Computed values

With DFT-r2SCAN, we obtain for orthorhombic Fe1 Ge2 Ni1 Ta2 (Pmn2<sub>1</sub>) a mass per unit volume of 12.15 g/cc, an energy above the convex hull of competing phases of 21 meV/atom, a cohesion energy of 5.85 eV atom⁻¹ and a total DOS at the Fermi energy of 0.35 per eV per atom.
With DFT-r2SCAN, we obtain for orthorhombic Ni1 Pt3 W2 (Pmma) a mass per unit volume of 19.32 g/cc, an energy above the convex hull of competing phases of 6 meV/atom, a cohesion energy of 6.55 eV atom⁻¹ and a total DOS at the Fermi energy of 0.56 per eV per atom.
Calculations on PbHfO3 (Pnma) with DFT-r2SCAN yield a mass per unit volume of 9.62 g/cc, an energy above the convex hull of competing phases of 112 meV/atom and a cohesion energy of 6.21 eV atom⁻¹.
With DFT-r2SCAN, we obtain for Pb4La2O7 (C2/m) a mass per unit volume of 7.59 g/cc, an energy above the convex hull of competing phases of 19 meV/atom and a cohesion energy of 5.19 eV atom⁻¹.
Calculations on rhombohedral Ag1 Au1 O4 Sc2 (R-3m) with DFT-r2SCAN yield a mass per unit volume of 6.90 g/cc and a cohesion energy of 5.68 eV atom⁻¹.
With optB86b-vdW, we obtain for rhombohedral As4 Se1 Te3 W2 (R3m) a mass per unit volume of 7.61 g/cc and an energy above the convex hull of competing phases of 40 meV/atom.
Calculations on monoclinic In2 Ni1 Te24 Zn21 (Pm) with DFT-r2SCAN yield a mass per unit volume of 5.65 g/cc, an energy above the convex hull of competing phases of 31 meV/atom and a cohesion energy of 2.49 eV atom⁻¹.
With HSE06+D3, we obtain for triclinic H31 I8 Li1 N8 O32 (P1) a mass per unit volume of 3.08 g/cc.
Calculations on tetragonal K1 Na1 O6 Si1 U1 (P4<sub>2</sub>/m) with DFT-r2SCAN yield a mass per unit volume of 4.89 g/cc, an energy above the convex hull of competing phases of 9 meV/atom and a cohesion energy of 5.82 eV atom⁻¹.
Calculations on rhombohedral As2 C5 Hf6 (R-3m) with r2SCAN+rVV10 yield a mass per unit volume of 11.09 g/cc, a cohesion energy of 7.49 eV atom⁻¹ and a total DOS at the Fermi energy of 0.138 per eV per atom.
With DFT-r2SCAN, we obtain for orthorhombic Al1 Ge1 O6 Ta1 (Pbcn) a mass per unit volume of 7.08 g/cc, an energy above the convex hull of competing phases of 23 meV/atom and a cohesion energy of 6.30 eV atom⁻¹.
Calculations on Na3Mg2NbO6 (C2/m) with DFT-PBEsol yield a mass per unit volume of 3.87 g/cc and an energy above the convex hull of competing phases of 19 meV/atom.
Calculations on MgGaCrO4 (Imma) with DFT-r2SCAN yield a mass per unit volume of 4.81 g/cc, an energy above the convex hull of competing phases of 24 meV/atom and a cohesion energy of 5.27 eV atom⁻¹.
Calculations on monoclinic Cu16 Gd7 O32 W1 (C2) with r2SCAN+U yield a mass per unit volume of 7.61 g/cc and an energy above the convex hull of competing phases of 45 meV/atom.
Calculations on tetragonal Al3 Fe1 Mn3 Zn1 (P4mm) with DFT-r2SCAN yield a mass per unit volume of 5.61 g/cc, an energy above the convex hull of competing phases of 30 meV/atom, a cohesion energy of 3.56 eV atom⁻¹ and a total DOS at the Fermi energy of 0.34 per eV per atom.
With DFT-r2SCAN, we obtain for NiV2O4 (Imma) a mass per unit volume of 5.16 g/cc, an energy above the convex hull of competing phases of 74 meV/atom, a cohesion energy of 5.82 eV atom⁻¹ and a total DOS at the Fermi energy of 0.19 per eV per atom.
Calculations on tetragonal B1 N1 Nd1 Ni1 (P4/nmm) with r2SCAN+rVV10 yield a mass per unit volume of 7.69 g/cc, an energy above the convex hull of competing phases of -23 meV/atom and a total DOS at the Fermi energy of 0.37 per eV per atom.
Calculations on orthorhombic Ir1 Ni1 P6 (Pmmn) with DFT-r2SCAN yield a mass per unit volume of 5.80 g/cc, an energy above the convex hull of competing phases of 27 meV/atom, a cohesion energy of 4.52 eV atom⁻¹ and a total DOS at the Fermi energy of 0.29 per eV per atom.
With DFT-r2SCAN, we obtain for hexagonal Be1 P1 Tb1 (P6<sub>3</sub>/mmc) a mass per unit volume of 6.90 g/cc, an energy above the convex hull of competing phases of 126 meV/atom and a total DOS at the Fermi energy of 0.19 per eV per atom.
With DFT-r2SCAN, we obtain for orthorhombic Ga1 La3 N1 (Imma) a mass per unit volume of 6.40 g/cc, an energy above the convex hull of competing phases of -35 meV/atom, a cohesion energy of 4.84 eV atom⁻¹ and a total DOS at the Fermi energy of 0.47 per eV per atom.
Calculations on orthorhombic Hf2 O16 Pa3 Y3 (C222) with DFT-r2SCAN yield a mass per unit volume of 8.65 g/cc, an energy above the convex hull of competing phases of 42 meV/atom and a cohesion energy of 7.65 eV atom⁻¹.
Calculations on orthorhombic Ni1 Sn2 Y3 (Pnma) with DFT-r2SCAN yield a mass per unit volume of 6.11 g/cc, an energy above the convex hull of competing phases of 5 meV/atom, a cohesion energy of 4.69 eV atom⁻¹ and a total DOS at the Fermi energy of 0.50 per eV per atom.
With DFT-r2SCAN, we obtain for AcRu2Ge2 (Fddd) a mass per unit volume of 9.19 g/cc, an energy above the convex hull of competing phases of 34 meV/atom, a cohesion energy of 5.44 eV atom⁻¹ and a total DOS at the Fermi energy of 0.48 per eV per atom.
Calculations on monoclinic Be3 Cu29 Ge4 (Cm) with DFT-r2SCAN yield a mass per unit volume of 8.58 g/cc, an energy above the convex hull of competing phases of 44 meV/atom, a cohesion energy of 3.86 eV atom⁻¹ and a total DOS at the Fermi energy of 0.26 per eV per atom.